Computed values

[r²SCAN] amorphous In-Ga-Zn-O (In:Ga:Zn = 3:2:1), O atom (bonded to 3 In; 3.72 Å from the defect) at an O vacancy holding two H (charge 0; as two H on metals; the missing O was bonded to 2 In and 1 Zn; nearest metals In at 2.0 Å, Zn at 2.3 Å, In at 2.4 Å, Ga at 2.8 Å and Ga at 3.4 Å) (remark: such values missed their lab check; a learned potential made the glass): ¹⁷O quadrupole coupling C_Q (eQV_zz/h) = 5.00 MHz, asymmetry parameter of the nuclear quadrupole interaction = 0.26
[harmonic transition-state theory on optB88-vdW//rev-vdW-DF2] the reaction MoO(acac)2(OH)* + H* → MoO(acac)2* + H2O* on Mo(321), acac: acetylacetonate (remark: the same calculation in rev-vdW-DF2 missed its lab check on barriers; a lower path, on which other bonds change too, may exist; only an estimate, as no saddle converged): log10(kf/s⁻¹) at 200 °C, per site at unit coverages = -15.3, log10(kf/s⁻¹) at 300 °C, per site at unit coverages = -10.1, log10(kf/s⁻¹) at 400 °C, per site at unit coverages = -6.5, log10 of the backward rate constant in site⁻¹ s⁻¹ at 300 °C and unit coverages = -1.0
[DD-PBE0 on HSE06 geometries] rutile titania (space group #136), interstitial H complexed with interstitial H (H_i–H_i), charge 0, spin 1, about C1 symmetry, nucleus: Ti with 6 O at 1.99 to 2.04 Å, 5.46 Å from the atom with the most spin (remark: hardly checked against measurements for such a metal; much of the isotropic part may be the PAW potential's error; the orbital term is left out, and may be large): ⁴⁷Ti Fermi contact term a_iso = 10.8 MHz
[r²SCAN] titanium disilicide (space group #63), bound F–vacancy pair, with the vacancy on the Ti site,, F next to 1 Si, host Si displaced off the lattice sites: Bader charge on F = -0.96 e, Bader atomic volume of fluorine = 9.3 Å3
[B3LYP-D4/C-PCM] second transition state in the aqueous oxidation of the Si-C bond of Si(OH)3-CH2SiH3 (a cluster model of SiC or SiCO) by peracetic acid, 3 further explicit waters, etchant at 1 mol/L, multistep oxidation; at this point: C-O forms, Si-C breaks, O-O breaks and 3 H transfers: r(Si–C_leaving) = 2.076 Å, magnitude of the imaginary wavenumber = 510 cm^-1
[scalar-relativistic r2SCAN] Mg + V system (two neutral atoms in free space), lowest electronic state found: highest occupied molecular orbital (HOMO) energy at r = 0.45 Å = -3.63 eV, highest occupied molecular orbital (HOMO) energy at r = 0.5 Å = -3.96 eV, highest occupied molecular orbital (HOMO) energy at r = 0.6 Å = -4.27 eV, highest occupied molecular orbital (HOMO) energy at r = 0.7 Å = -4.24 eV, highest occupied molecular orbital (HOMO) energy at r = 0.8 Å = -3.94 eV, highest occupied molecular orbital (HOMO) energy at r = 0.9 Å = -3.03 eV
[transition-state theory on HSE06-D3(BJ)//r2SCAN+rVV10 with a CCSD(T) cluster correction] β-Si3N4(0001) with 6.0 NH2 and 6.0 NH per nm², etch step (*N)2(*NH)SiF + H2O(g) → (*N)2SiF(OH)···*NH2 (H2O adding across the Si-N back bond (to *NH); biaxially strained by -2%), 1.44 nm² cell (remark: r2SCAN+rVV10 missed its lab check on barriers): log10 of the reaction rate per free site in s⁻¹ from the gas phase at 1 Torr and 25 °C = -24.8, log10 of the reaction rate per free site in s⁻¹ from the gas phase at 1 Torr and 250 °C = -13.5, log10 of the reaction rate per free site in s⁻¹ from the gas phase at 1 Torr and 600 °C = -7.4, log₁₀[k(25 °C)/s⁻¹] for reaction from the adsorbed complex = -21.1, log₁₀[k(250 °C)/s⁻¹] for reaction from the adsorbed complex = -7.4, log₁₀[k(600 °C)/s⁻¹] for reaction from the adsorbed complex = -0.2
[r2SCAN with a full core hole] amorphous In-Zn mixed oxide with a molar In-to-Zn ratio of 1:3, O atom (neighbours Zn at 1.93 Å (which has 4 O), Zn at 1.98 Å (4 O), Zn at 2.00 Å (5 O), Zn at 2.18 Å (5 O)), defect-free, quenched sample 2, 1 eV broadening, energy scale calibrated to ZnO's measured peak (remark: not checked against measurements; a learned potential made the glass): cross section at the 1st of 2 maxima in the O K-edge NEXAFS spectrum = 0.91 Mb, oxygen K-edge photoabsorption cross section at peak 2 of 2 = 0.96 Mb
[optB88-vdW//r2SCAN+rVV10] methylated amorphous SiO2 with 2.8 Si-CH3/nm² and 1.4 OH/nm² (model of SiOCH), reaction WF6 → WF5* + F* (opening one of the surface's Si-O bonds), 1.45 nm² cell (remark: r2SCAN+rVV10 missed its lab check on barriers; one patch of a glass that a learned potential made; the slab may have a lower form): ΔE‡ (from the adsorbed state) = 1.12 eV, ΔETS (vs. separated reactants) = 0.51 eV
[LAK on r2SCAN geometries] amorphous InGaZnO4, O atom (bonded to 1 In, 1 Ga and 1 Zn; 2.93 Å from the defect) at interstitial H (charge +1; as a hydroxyl; nearest metals In at 2.5 Å, Ga at 2.6 Å, Ga at 2.7 Å, Zn at 2.7 Å and In at 3.0 Å) (remark: such values missed their lab check; a learned potential made the glass): ¹⁷O quadrupole coupling C_Q (eQV_zz/h) = -4.55 MHz
[GGA-PBEsol] wurtzite AlN containing 33.3 at.% ytterbium relative to total cations, stress-free, one quasi-random Al32Yb16N48 cell, single domain (remark: not checked against measurements): piezoelectric stress coefficient e33 = 2.27 C m⁻², piezoelectric stress coefficient e31 = -0.77 C m⁻², piezoelectric stress coefficient e15 = -0.34 C m⁻², piezoelectric stress constant e31,f of a clamped thin film = -2.13 C m⁻²
[PBEsol + non-self-consistent spin-orbit coupling on rescaled r2SCAN geometries] metallic rhodium (space group #225), freestanding 2.2 nm thick membrane with (111) surface orientation, made, 10 atomic layers (remark: functionals differ widely on its moments): DOS at EF = 1.42 states/(eV atom)
[r2SCAN+rVV10] rearranged, initially bare monoclinic HfO2(001) surface at an adsorbed HBr coverage of 11.4 nm⁻², 1.05 nm² cell (remark: a rebuilt layer, which a real surface needn't reach): initial mean Bader charge on lifted surface Hf with 5 bonds to added Br = 2.64 e, mean Bader charge after the modification, lifted surface Hf bonded to 5 Br of the added atoms = 2.27 e
[ωB97M-V//ωB97X-D3(BJ)] the product complex of the gas-phase reaction Al(CH3CH(CH3)O)(CH3)2 + Si(OCH3)(OSiH3)3 → Al(CH3O)(CH3)2 + Si(OSiH3)3(OCH(CH3)2), singlet; second reactant: a molecular model of a methoxy group; surface modeled: silica (remark: not checked against measurements): relative enthalpy at 298 K (vs. separated reactants) = -111.7 kJ/mol
[RPBE on rescaled rev-vdW-DF2 geometries] Ti in place of one Al atom 2.1 Å below the Al/Ni-terminated NiAl(110) surface (remark: the same calculation in rev-vdW-DF2 missed its lab check on pure metals): E_f(Ti_Al) with respect to solid Ti and Al = 0.21 eV, E_seg (vs. equivalent site 4.2 Å deep, negative when this site is preferred) = -0.21 eV
[LDA on r2SCAN geometries] titanium (space group #194), (0001) I1 intrinsic stacking fault (remark: not checked against measurements): planar fault energy = 194 mJ/m²
[r2SCAN-D4//ωB97X-D3(BJ)] gas-phase electron-impact dissociative ionization GaCl2(OH2) + e⁻ → H2O⁺ + GaCl2 + 2e⁻ (remark: not checked against measurements): reaction threshold energy from thermochemistry at 0 K = 12.99 eV
[r2SCAN with semicore states] amorphous In-Ga-Zn-O (In:Ga:Zn = 1:1:4), O atom (bonded to 4 Zn at 1.92 to 2.06 Å), defect-free, quenched sample 3 (remark: such values missed their lab check; a learned potential made the glass; the sign means little, as η is near 1): ¹⁷O quadrupole coupling C_Q (eQV_zz/h) = 2.55 MHz
[r²SCAN] monoclinic P21/c Hf0.5Zr0.5O2, clamped to the polar phase's (111) plane at -2% biaxial strain, in its own lowest orientation, one quasi-random Hf16Zr16O64 cell (remark: not checked against measurements; the monoclinic phase is strongly distorted): ΔE relative to the polar Pca2_1 film = -7.4 meV per formula unit
[detailed balance with unit sticking on rev-vdW-DF2] AlH2(CH3) adsorbed on Al/Ir-terminated IrAl(110) (remark: this method missed its lab check on binding energies; a bond is so stretched that an adsorbate may be little more than its pieces): log10 k_des(200 °C) in s⁻¹ = -23.0, log10 k_des(300 °C) in s⁻¹ = -16.1, log10 k_des(400 °C) in s⁻¹ = -11.3
[r2SCAN+rVV10 on rev-vdW-DF2 geometries] Hf/1H-TaS2 free-standing monolayer with one S2 double vacancy, both S atoms of a column removed (one Hf atom) (remark: not checked against measurements; noisy, as this method makes the sheet falsely magnetic): ΔE‡ for passage through the sheet, relative to the landing site = 2.21 eV
[RPBE//rev-vdW-DF2] the reaction CHCHCH2O* → CCHCH2O* + H* on Co(0001) (remark: not checked against measurements): ΔE of reaction with adsorbates at infinite separation = -0.22 eV
[LAK + Boltzmann transport with a constant mean free path] ScPtGa (space group Pnma), r2SCAN structure, axes b < a < c (remark: the same calculation in r2SCAN missed its lab check; so anisotropic that a polycrystal's value can lie far from the mean): apparent carrier concentration from the magnitude of the mean Hall coefficient at 295 K = 8.20 ×10²² cm⁻³, ratio of Hall mobility to mean free path (in nm) at 295 K = 0.555 cm2/V·s
[vdW-DF2] SiH3 adsorbed on Ru(0001), with a quarter layer of O in hcp hollows (2×2), coverage 0.99 per nm², intact (remark: not checked against measurements; at best metastable, as a reacted form is lower in r2SCAN+rVV10): binding energy to the surface (negative if bound) = -2.22 eV